Simulation summary

| crystal | case | functional | remark | result |
|---|---|---|---|---|
| amorphous In-Zn oxide (In:Zn = 5:1) | In atom (bonded to 5 O at 2.11 to 2.23 Å), defect-free, quenched sample 6 | DFT (r2SCAN) | such values missed their lab check, which had only other elements; a learned potential made the glass | ¹¹⁵In quadrupole coupling C_Q (eQV_zz/h) -154 MHz; electric-field-gradient (EFG) asymmetry η 0.88 |
| amorphous 3:1:1 indium-gallium-zinc oxide | In atom (bonded to 6 O; to 5 O without the defect; 2.48 Å from the defect) at interstitial H (charge -1; as a hydroxyl; nearest metals Ga at 2.4 Å, In at 2.5 Å, In at 2.6 Å, Ga at 2.9 Å and In at 3.1 Å) | HSE06 on r²SCAN geometries | such values missed their lab check, which had only other elements; a learned potential made the glass; it may ionize in a larger cell; metals trap two of the electrons, and in HSE06 such forms are almost never as stable as charge +1; includes a lasting rearrangement of the glass | ¹¹⁵In quadrupole coupling C_Q (eQV_zz/h) -106 MHz |
| amorphous indium gallium oxide with an atomic In:Ga ratio of 2:1 | In atom (bonded to 5 O; 3.90 Å from the defect) at an O vacancy holding one H (charge -1; as H on metal; the missing O was bonded to 2 In and 2 Ga; nearest metals In at 1.9 Å, Ga at 2.1 Å, In at 2.2 Å, Ga at 2.3 Å and Ga at 3.4 Å) | LAK on r²SCAN geometries | such values missed their lab check, which had only other elements; a learned potential made the glass; it may ionize in a larger cell; metals trap two of the electrons, and in HSE06 such forms are almost never as stable as charge +1; includes a lasting rearrangement of the glass | ¹¹⁵In quadrupole coupling C_Q (eQV_zz/h) -321 MHz |
| amorphous indium gallium oxide with an atomic In:Ga ratio of 3:1 | In atom (bonded to 6 O at 2.10 to 2.44 Å), non-defective cell, melt-quench realization 8 | DFT (r2SCAN) | such values missed their lab check, which had only other elements; a learned potential made the glass | ¹¹⁵In quadrupole coupling C_Q (eQV_zz/h) 285 MHz; electric-field-gradient (EFG) asymmetry η 0.62 |